Simulation summary

Compound	Case	Theory	Remark	net Si gain per ALD cycle at a substrate temperature of 200 °C [atoms/nm²]	net Ti gain per ALD cycle at a substrate temperature of 200 °C [atoms/nm²]
thermal ALD of TiSi2 on Si-terminated C54-TiSi2(111) from Ti(N(CH3)2)2Cl2, then SiHCl3, then H2	doses: 10 Pa for 2 s then 100 Pa for 10 s then 100 Pa for 10 s, with 5 s purges	a mean-field microkinetic model on r2SCAN+rVV10//rev-vdW-DF2 (worse than guessing on published processes)	this model missed its lab check; growth from the precursor alone may be false; the model has no sink for the precursor's carbon, so any that stays limits growth; saturation is unsure, as dense layers rebuild the surface; no growth of TiSi2, with solid SiC favoured; that may be false, as this functional puts deposition too far uphill; not yet steady	0.026	0.00